Calculations on LaCr4Se8 [R-3m] with r2SCAN yield a shear elastic modulus of 23.5 GPa, an elastic modulus of 60.8 GPa, a Poisson's ratio (μ) of 0.29, a D_calc of 5.10 g/cm^3, a modulus of hydrostatic compression of 46.8 GPa and a universal anisotropy index A^U of 0.96.
Calculations on monoclinic C10H8N2 [P21/c, monoclinic] with r²SCAN+rVV10 yield a convex hull distance ΔE_hull of 323 meV/atom, an E_coh of 5.12 eV atom⁻¹ and a D_calc of 1.29 g/cm^3.
With r²SCAN+U, we obtain for cubic FeLiK2Cl6 [Fm-3m, cubic] an average electron effective mass of 8.90 m₀.
Calculations on orthorhombic Ga4CaSrO8 [Imm2, orthorhombic] with r2SCAN yield a hole mass along the a-axis of 2.2 m₀, a mh* (∥ c) of 8.3 m₀ and an effective hole mass parallel to b of 18 m₀.
With r²SCAN+rVV10, we obtain for tetragonal BiSbOSe2 [P4/nmm, tetragonal] a mean net atomic charge of Bi from Bader analysis of 1.77 e, a mean net atomic charge of Sb from Bader analysis of 1.00 e, a mean net atomic charge of O from Bader analysis of -1.23 e and a mean net atomic charge of Se from Bader analysis of -0.77 e.
Calculations on monoclinic IrSnTe4 [C2/m, monoclinic] with r²SCAN+rVV10 yield an imaginary dielectric function ε2 (interband only) at 0.5 eV of 26, an imaginary dielectric function ε2 (interband only) at 0.75 eV of 19, an imaginary dielectric function ε2 (interband only) at 1 eV of 17, an imaginary dielectric function ε2 (interband only) at 1.25 eV of 20, an imaginary dielectric function ε2 (interband only) at 1.5 eV of 26 and an imaginary dielectric function ε2 (interband only) at 2 eV of 23.
With r2SCAN, we obtain for tetragonal AlAu2Sc3 [P4/mmm, tetragonal] a calculated Eg (with SOC) of 0.00 eV.
With r2SCAN, we obtain for Ti2VAlC [P4/mmm] a net magnetization of 0.00 μ_B/atom.
With r2SCAN, we obtain for tetragonal Co4Hf4Ge7 [I4/mmm, tetragonal] a Fermi-level DOS projected onto Hf 5d orbitals (per eV per Hf atom) of 0.56, a Fermi-level DOS projected onto Co 3d orbitals (per eV per Co atom) of 0.83, a Fermi-level DOS projected onto Ge 4s orbitals (per eV per Ge atom) of 0.018 and a Fermi-level DOS projected onto Ge 4p orbitals (per eV per Ge atom) of 0.14.
With r2SCAN, we obtain for tetragonal Ga2Pd7Zr [I4/mmm, tetragonal] a C_abs/V of a small sphere in water (400–700 nm) of 12 μm²/μm³ and a C_abs/V of a small sphere in water (700–1350 nm) of 3.2 μm²/μm³.
With r²SCAN+rVV10, we obtain for monoclinic ZrYSe3 [C2, monoclinic] an E_f of -1.85 eV atom⁻¹.
With r2SCAN, we obtain for tetragonal PtMn4Hf5 [P4/mmm, tetragonal] a mean net atomic charge of Hf from Bader analysis of 1.17 e, a mean net atomic charge of Mn from Bader analysis of -1.03 e and a mean net atomic charge of Pt from Bader analysis of -1.75 e.
Calculations on Hg2As3Br [C2/c] with r²SCAN+rVV10 yield a Pugh ratio (K/G) of 2.34, a compressional wave velocity of 3.11 km s⁻¹, a transverse sound velocity of 1.62 km s⁻¹, a mean sound speed of 1.81 km s⁻¹, a θ_Debye of 184 K and a lower limit of lattice thermal conductivity of 0.41 W/m·K.
Calculations on tetragonal Zn3Co4Ta [I4/mmm, tetragonal] with r2SCAN yield an electronic DOS at the Fermi energy of 0.37 per eV per atom.
With r2SCAN, we obtain for trigonal Al2Hf4CN [P-3m1, trigonal] a N 2p PDOS per atom integrated over occupied states of 4.0 and a centroid of the occupied N 2p PDOS (EF = 0) of -5.74 eV.
Calculations on tetragonal Rh3P2 [P-4m2, tetragonal] with r2SCAN yield a Vzz at the P nucleus of 3.53 ×10²¹ V/m² and a ηQ(P) of 0.03.